Calculated properties

Calculations on SnGeSi6 [Pm] with HSE06 yield a mixing energy relative to SnSi3 and GeSi3 in the P2/m structure of 3.075 meV/atom.